RPBE on rescaled r2SCAN geometries run on hexagonal vanadium disilicide (VSi₂) in No. 180, point defect Oᵢ, 1 bar O₂ atmosphere, in the absence of compound formation (remark: not checked against measurements) finished: log10 of the solubility in O atoms per host atom (100 °C) = -12.9, log10 of the solubility in O atoms per host atom (400 °C) = -9.2, log10 of the solubility in O atoms per host atom (800 °C) = -7.4
r2SCAN meta-GGA run on tetragonal molybdenum disilicide (MoSi₂) in No. 139, point defect Oᵢ, H₂O and H₂ partial pressures of 1 bar each, compound formation neglected (remark: not checked against measurements) finished: log10 of the solubility in O atoms per host atom (100 °C) = -49.3, log10 of the solubility in O atoms per host atom (400 °C) = -28.3, log10 of the solubility in O atoms per host atom (800 °C) = -18.4
PBEsol on rescaled r2SCAN geometries run on tetragonal N₃Nb₄ in No. 139, point defect Oᵢ, O kicks out one N and occupies its site, O₂ partial pressure of 1 bar, neglecting compound formation (remark: not checked against measurements; the lowest interstitial has a host atom off its site, which may take a high barrier to reach; in the undisturbed crystal it would dissolve less, bind to vacancies more strongly and perhaps move faster; beyond the dilute limit, so only a formal value) finished: log10 of the solubility in O atoms per host atom (100 °C) = 31.5, log10 of the solubility in O atoms per host atom (400 °C) = 15.5, log10 of the solubility in O atoms per host atom (800 °C) = 8.1